formula  space group  theory  result
TiReGe  P-62m  r²SCAN  bulk modulus 222 GPa
ScMgPt2  No. 225  r²SCAN  density 11.45 g/cm³; energy above competing phases 13 meV/atom; cohesive energy 5.40 eV/atom; states at Fermi level 0.48 per eV per atom
In2Ta4MoSe10  P-3m1  rev-vdW-DF2  energy of formation -0.66 eV/atom
CaNpO4  No. 65  r2SCAN+U  net moment 0.00 μB/atom